First-principles data

Within r²SCAN + Landauer transport, Ru at the Σ9 (114)[11̄0] symmetric tilt grain boundary in fcc Cu (substituting for Cu, 3.69 solute atoms per nm²) (remark: this method missed its lab check on pure metals' clean boundaries; a lower structure may exist; may not be converged) is found to have a change in specific resistance relative to the clean grain boundary of 0.27 fΩ m², a RA product of 0.388 fΩ m², a mean reflection coefficient for electrons of 30.5 % and a Landauer–Büttiker conductance per unit area of 0.7872 ×10¹⁵ S/m².